We ran v2-sregTM on the (110) surface of half-Heusler ErAuSn (space group F-43m) (4.7 Å film) and found that its density of states within about 0.2 eV of the Fermi level is 1.532 states/eV per atom, its spin polarisation near the Fermi level is -64.42 % and its largest spin moment on one atom is 2.624 μB.
When Al₃Ga₂Mg₂(100) (space group C2/m) (14.2 Å thin film) is calculated with DFT (LDA) (remark: doubtful: it includes the strain energy of another functional's geometry), the surface energy is 0.86 J/m2.